First-principles data

crystal; symmetry; case; method; remark; result
thermal ALD process for CoSi with CoH(PF3)4 as the first precursor and SiH3Cl as the second reactant on Co- and Si-co-terminated CoSi(100); -; doses: 10 Pa for 2 s then 100 Pa for 10 s, with 5 s purges; a mean-field microkinetic model on r2SCAN+rVV10//rev-vdW-DF2 (worse than guessing on published processes); "this model missed its lab check; growth from the precursor alone may be false; the slab's lower magnetic state isn't used; no growth of CoSi, with solid SiP favoured; that may be false, as this functional puts deposition too far uphill"; "net Co growth per cycle (300 °C) 0.00 atoms/nm²; net Si growth per cycle (300 °C) 0.00 atoms/nm²; net Co growth per cycle (400 °C) 0.00 atoms/nm²; net Si growth per cycle (400 °C) 0.00 atoms/nm²"
TiSi; No. 62; 0.2 at% Ti above stoichiometry; RPBE + dilute-defect thermodynamics; "the same calculation in r2SCAN missed its lab check on diffusion in compounds; a lower path may exist"; "effective activation energy at 300 °C of diffusion by the Si antisite-vacancy pair, formation plus migration (along a) 12.76 eV; effective activation energy at 300 °C of diffusion by the Ti antisite-vacancy pair, formation plus migration (along a) 2.74 eV"
nitrogen substituting for oxygen in amorphous indium zinc oxide with In:Zn = 5:1; -; O site, original bond lengths 1.90 Å (Zn), 2.09 Å (In), 2.22 Å (In); HISS; "a learned potential made the glass; not checked against measurements, and a related check on crystals missed; one site in one model"; "reaction energy of filling the O vacancy (negative if favourable) (from ½N2, charge 0 when empty and -1 when filled, Fermi level at the conduction band minimum) -0.40 eV; reaction energy of filling the O vacancy (negative if favourable) (from ½N2, charge +2 when empty and -1 when filled, Fermi level at the conduction band minimum) 2.39 eV"
H_i defect in amorphous In-Ga oxide, cation ratio In:Ga = 1:5; -; 180-atom supercell, sample 6, EF at the CBM, referenced to ½H2; DD-PBE0; "a learned potential made the glass; the activation energy is too high, to judge by measurements"; lowest formation energy plus long-range migration barrier (charge +1) 1.38 eV
(100) slab in vacuum with 4 cation layers cleaved from bulk α-PbO2-type TiO2 (space group Pbcn); -; indices based on a 4.5 × 5.5 × 4.9 Å unit cell, bare surfaces; r2SCAN+rVV10; not checked against measurements; "mean bond length of O bound to 2 cations (at the surface) 1.82 Å; mean Bader charge of O bound to 2 cations (at the surface) -1.04 e; mean bond length of O bound to 3 cations (at the surface) 1.96 Å; mean Bader charge of O bound to 3 cations (at the surface) -1.19 e"
hydroxylated α-Al2O3(1-102) (4.1 terminal OH/nm², 4.1 bridging OH/nm²); -; "band of the Al-O stretch of OH bonded to Al (mixed with the motion of the slab's own bonds; 5 modes per cell), in-plane cell area of 1.2 nm²"; rev-vdW-DF2; such values missed their lab check in r2SCAN+rVV10; harmonic wavenumber (intensity-weighted mean) 656 cm-1
isolated neutral Cr–Y atom pair; -; lowest electronic state found, relative to the separated-atom limit; scalar-relativistic PBE0; not checked against measurements; "interaction energy (0.25 Å apart) 9687.7 eV; interaction energy (0.3 Å apart) 6426.4 eV; interaction energy (0.35 Å apart) 4314.7 eV; interaction energy (0.4 Å apart) 2970.1 eV; interaction energy (0.45 Å apart) 2127.3 eV; interaction energy (0.5 Å apart) 1564.2 eV"
ferroelectric Pca2_1 Hf0.5Zr0.5O2(001) film sandwiched between Mo(110) electrodes under short-circuit conditions; -; 8-cation-layer monodomain film, cation-ordered, biaxially strained by -1%, sharp interfaces, bcc Mo electrodes strained to the film lattice, P referenced to cubic fluorite; TASK on r2SCAN+rVV10 geometries; the same calculation in HSE06 missed its lab check; "electron barrier (interface that the polarization points away from) 2.27 eV; electron barrier (interface that the polarization points toward) 2.26 eV; hole barrier (interface that the polarization points away from) 3.09 eV; hole barrier (interface that the polarization points toward) 3.10 eV"
gaseous CFI3⁻; -; doublet, anion of: fluorotriiodomethane; ωB97X-D3(BJ); -; "Hirshfeld charge on the C atom -0.06 e; Hirshfeld charge on the F atom -0.08 e; Hirshfeld charge on each I atom -0.28 e; Hirshfeld spin population on the C atom 0.15; Hirshfeld spin population on the F atom -0.01; Hirshfeld spin population on each I atom 0.28"
Si0.5Ge0.5(100), with OH on each dimer's Si and H on its Ge, on alternate sides of the row; -; butanethiol adsorbed, A = 1.22 nm² per cell; optB88-vdW//r2SCAN+rVV10; "not checked against measurements; one random arrangement of the alloy"; molecular adsorption energy (negative if bound) -0.77 eV
monoclinic HfO2; -; As-for-O substitution, net charge +2, electron spin 1/2, host O site with 3 bonds to Hf averaging 2.08 Å, symmetry close to C1; PBEsol on HSE06 geometries; this charge is never the stable one; "net spin on all the As atoms 0.47 electrons; net spin on all the Hf atoms 0.17 electrons; net spin on all the O atoms 0.36 electrons"
gaseous [B(NHtBu)3]2; -; -; PBE0-D3(BJ); a species has a lower, rearranged form; "B-N distance (centre to ligand) 1.432 Å; intrinsic atomic orbital charge on the central B 0.37 e; Bader charge on the central B 2.26 e; distance between the two central atoms 3.932 Å"
the reaction Mo(HBr)(NH)* → Mo(NH)* + HBr* on Mo/N-terminated β-Mo2N(001); -; -; optB88-vdW//rev-vdW-DF2; "this method puts whole depositions too far uphill; the program warned about an electronic state"; reaction energy (each species adsorbed separately) 0.19 eV
Si(100)-(2×1), with one H on each dimer atom; -; inhibitor layer of butanal (bound by butanal + H* → C4H9O*), 1.18 nm² cell, 0.8 molecules per nm²; r2SCAN+rVV10; this layer may not form; "fraction of the surface covered by the molecules' van der Waals spheres 0.25; diameter of the widest opening 8.3 Å; mean height of the molecules' top atoms above the surface 4.6 Å"
(CH3)2NNH2(a) → N(CH3)2(a) + NH2(a) on the copper (111) surface; -; -; rev-vdW-DF2; not checked against measurements; reaction energy (each species adsorbed separately) -0.48 eV
low-density a-InGaZnO4 (ρ = 5.24 g/cm³); -; "O atom (neighbours Ga at 1.82 Å (which has 3 O), Zn at 2.01 Å (4 O), In at 2.06 Å (6 O); 2.92 Å from the defect) at an O vacancy (charge +1; the missing O was bonded to 1 Ga and 2 Zn; nearest metals Ga at 1.8 Å, Zn at 2.0 Å, Zn at 2.2 Å, Zn at 3.0 Å and Ga at 3.6 Å)"; r2SCAN meta-GGA; "a learned potential made the glass; this form is never the stable one in HSE06"; "net s spin on the atom (in its PAW sphere) 0.006 electrons; net p spin on the atom (in its PAW sphere) 0.094 electrons"
Ru(0001) (clean surface); -; "tetrakis(dimethylamido)hafnium adsorbed on a full inhibitor layer of trimethylamine (bound by NMe3 → C3H8N* + ½ H2; 3.2 per nm²), less one molecule per cell,, A = 1.57 nm² per cell"; optB88-vdW//r2SCAN+rVV10; not checked against measurements; molecular adsorption energy (negative if bound) -1.18 eV
α-cristobalite SiO2(101) with 4.9 Q³ silanols/nm²; -; "F atom (bonded to W; accepting an H bond from O; one of 4 alike) of intact adsorbed WOF4, adsorbed at an areal density of 0.61/nm²"; r2SCAN ΔSCF on r2SCAN+rVV10 geometries; its lab check passed, but had no case like this; core-level F 1s binding energy (from the vacuum level of the adsorbate-free surface, calibrated to one measured line) 691.93 eV
gas-phase dissociative ionization e⁻ + ZrCpF2 → ZrCpF⁺ + F + 2 e⁻; -; -; PBE0-D3(BJ)//ωB97X-D3(BJ); not checked against measurements; thermochemical threshold energy at 0 K 12.59 eV
bare β-Si3N4 (0001) surface; -; "C atom (in CH3; bonded to 3 H, and to Si of the surface) of reacted SiMe3(NMe2) (split into C4H11NSi (on N and Si), H (on N) and CH3 (on Si)), adsorbed at an areal density of 0.67/nm²"; HSE06 ΔSCF on r2SCAN+rVV10 geometries; "not checked against measurements; the surface is metastable, as it has a lower form; other products may be lower"; core-level C 1s binding-energy shift (relative to C bonded to 3 H and Si in gaseous SiMe3(NMe2)) -0.51 eV
reaction Ir(acac)(CO)2* → Ir(CH3C(O)CC(CH3)O)(CO)2* + H* on Ir(111) precovered with 6.2 CH3 per nm²; -; 1.61 nm² cell, acac: acetylacetonate; harmonic transition-state theory on RPBE//rev-vdW-DF2; "the barrier may be too high, as the path starts above the reactants' lowest state; may be too fast, as any rise to the separated fragments isn't counted; the reactant is unbound in this method, so this means little"; "log10 of the forward rate constant in s⁻¹ (200 °C) -18.8; log10 of the forward rate constant in s⁻¹ (300 °C) -13.5; log10 of the forward rate constant in s⁻¹ (400 °C) -9.7"
gas-phase reaction [GaH2(NH2)]2 → 2 GaH2(NH2); -; -; PBE0-D3(BJ); not checked against measurements; "dissociation enthalpy at 298 K 189.4 kJ/mol; reaction entropy at 298 K and 1 bar 189 J/(mol K)"
aqueous [MnCl3(H2O)2]⁻; -; trigonal bipyramidal, sextet; B3LYP-D4/C-PCM with 12 explicit outer waters; -; "mean bond length from Mn to Cl 2.474 Å; mean bond length from Mn to water 2.213 Å; number of hydrogen bonds donated to the outer waters 4; number of hydrogen bonds accepted from the outer waters 9"
oxygen vacancy in amorphous In–Ga–Zn–O (In:Ga:Zn = 1:4:1); -; 174-atom supercell, sample 7; r2SCAN + transition-state theory; "a learned potential made the glass; not checked against measurements"; "log10 of the defect's diffusivity in cm²/s (charge +2, at 100 °C) -23.5; log10 of the defect's diffusivity in cm²/s (charge +2, at 200 °C) -19.1; log10 of the defect's diffusivity in cm²/s (charge +2, at 300 °C) -16.2; log10 of the defect's diffusivity in cm²/s (charge +2, at 400 °C) -14.2"